Crystal, Symmetry, System, Functional, Remark, Result
BaMgAuAg, R3m, "(11-20) surface, 9.5 Å film", DFT (PBEsol), -, density of states within about 0.2 eV of the Fermi level 0.540 states/eV per atom
US2O9, No. 2, "neutral Cu_i, 24-atom supercell, elemental reference states", SCAN+rVV10, doubtful: it includes the strain energy of another functional's geometry, defect formation energy 0.62 eV
Al6Ni5Pt(010), No. 65, 18.5 Å thick film, DFT (PBEsol), -, surface energy 1.79 J/m²
Fe2Rh2Ca2As3P, No. 5, -, r2SCAN meta-GGA, doubtful: it relaxed to a cell whose proportions differ from the given one's by over 8%, volume 17.3 Å³ per atom
Nb2TaHf4C7, No. 8, -, r2SCAN meta-GGA, -, volume 11.9 Å³ per atom
SnZrS2Se2, No. 12, "Bi_Se (next to 1 Sn and 2 Zr), substituted fraction x = 1/8", r2SCAN+D3(BJ), -, mean distance from the doped site to its 3 nearest neighbours 2.917 Å; change in volume per atom 4.722 %
ZnAu2MgBa, -, "(100)-cut slab, ≈9-Å-thick layer", HISS, -, density of states within about 0.2 eV of the Fermi level 0.484 states/eV per atom
CuRhMg2Ba4, No. 187, "Au_Cu, substituted fraction x = 1/4", mBEEF, doubtful: it includes the strain energy of another functional's geometry, substitution energy -1.79 eV
Cu12NbTi2, No. 87, -, HSE06 hybrid DFT, -, density of states within about 0.4 eV of the Fermi level 0.437 states/eV per atom
WAs, I41md, "(110) surface, 3.5 Å film", r2SCAN+rVV10, -, density of states within about 0.2 eV of the Fermi level 0.831 states/eV per atom
Al2Cu2Pd2TiZr, No. 115, "neutral Cu_Pd, 32-atom supercell, elemental reference states", DFT (PBEsol), -, defect formation energy 0.91 eV
TbInS2, C2/m, -, DFT (PBEsol), -, volume 24.5 Å³ per atom
Sn2Pb3SeTe4(100), No. 139, 4.5 Å thick film, r2SCAN meta-GGA, -, electron affinity 3.55 eV
CsCrP2S7, C2, "As substituting for S (site 1 of 4), 1 in 28", r2SCAN+rVV10, -, largest spin moment on one atom 2.838 μB
Cu2NiCo(11-20), No. 166, 7.4 Å thick film, DFT (PBEsol), -, net moment 0.51 μB per atom
RhNb14Ta, No. 123, "neutral Rh_Nb (site 5 of 5), 32-atom supercell, elemental reference states", PET-OMat-S (machine-learned potential), -, defect formation energy -0.75 eV